| crystal | system | method | remark | weakening of adsorption relative to the clean surface (positive if weaker) [eV] |
|---|---|---|---|---|
| Ru(CH3C(O)CHC(CH2)O)(acac)(CO)2 adsorbed on Ru(0001) precovered with 15.7 Si per nm² | 1.59 nm² cell, acac: acetylacetonate | optB88-vdW//rev-vdW-DF2 | the same calculation in rev-vdW-DF2 missed its lab check on clean surfaces; an adsorbed state may be short-lived; the search may have missed a lower arrangement of the layer; the clean surface was searched harder than the layer | 0.88 |
| adsorbed N2 on Mo(110) with preadsorbed Cl at 8.9 atoms/nm² | simulation cell of 1.12 nm² in the surface plane | RPBE//rev-vdW-DF2 | the same calculation in rev-vdW-DF2 missed its lab check on clean surfaces; it binds differently on the clean surface | 0.84 |